Task: estimate the r2SCAN+rVV10 result for wurtzite AlN with 4.17% Mg and 4.17% Sn on the cation sublattice (stress-free, one quasi-random Al44Mg2Sn2N48 cell).
Answer: effective coordination number of N 3.9 and mean bond length of N 1.900 Å

Q: What does vdW-DF2 give for CF3COOH on p(2×1)-O/W(110), 0.5 ML O in threefold hollows (coverage 0.88 per nm², intact) (remark: not checked against measurements)?
A: The adsorption energy (negative if bound) is -0.61 eV.

Task: estimate the TASK on r2SCAN+rVV10 geometries result for V-doped 2H-WS2 (P63/mmc) with 4.17% of W sites substituted (7.7×10²⁰ cm⁻³) (bulk layered crystal, periodic array of neutral dopants, at the undoped r2SCAN+rVV10 lattice, no spin-orbit coupling) (remark: not checked against measurements).
Answer: dopant scattering potential for holes (rms matrix element times cell volume, between states 0.66 Å⁻¹ apart and 0.67 eV from the band edge) 92 eV Å³

Q: What does LDA give for CaTiO3 (perovskite, 8 f.u. cell, 5 Zr in place of Ti) (one quasi-random cell, stress-free, space group P1, pseudocubic axes a ≤ b ≤ c) (remark: not checked against measurements; includes local shifts around the defects)?
A: The mean polar displacement of Ti along a is 0.070 Å, the mean polar displacement of Ti along b is 0.001 Å and the mean polar displacement of Ti along c is 0.069 Å.